Calculations on BiLaNa2Se4 (space group No. 10) with PBEsol yield a formation energy of -1.22 eV per atom.